| compound | symmetry | case | method | remark | result |
|---|---|---|---|---|---|
| amorphous In-Ga-Zn-O (In:Ga:Zn = 2:1:1) | - | In atom (bonded to 6 O at 2.11 to 2.44 Å) (the lower in coupling of 2 such), defect-free quenched configuration #4 | HSE06 on r²SCAN geometries | such values missed their lab check, which had only other elements; a learned potential made the glass | ¹¹⁵In C_Q -164 MHz |
| otherwise hydrogen-covered silicon (001)-(2×1) surface with SB steps in the rebonded configuration | - | reaction SiH2Cl2(g) → SiH2Cl* + Cl* (dissociative adsorption) at the two atoms of the upper terrace's last dimer (bare Si and bare Si), periodic surface cell, 4.73 nm² | HSE06-D3(BJ)//r²SCAN+rVV10 with a ωB97M-V cluster correction | not checked against measurements | adsorption energy of the reactant before it reacts (negative values mean binding) -0.41 eV; energy of the product relative to the separated reactants -2.42 eV |
| HZO | P2_1, #4 | Na_{Zr} center, atomically ordered alloy | DFT-r2SCAN | this charge state isn't settled | net atomic charge of Na from Bader analysis, defect charge state +1 0.87 e |
| a-Si3N4 surface bearing 4.3 NH2 groups and 4.3 NH groups per nm² | - | HfCl4 adsorbed on a full inhibitor layer of butylamine (bound by BuNH2 → C4H11N*; 1.7 per nm²), simulation cell cross-section 1.16 nm² | HSE06-D3(BJ)//r²SCAN+rVV10 | not checked against measurements; one patch of a glass that a learned potential made; the slab has a lower form | energy change on adsorption of the intact molecule (negative if bound) -2.59 eV |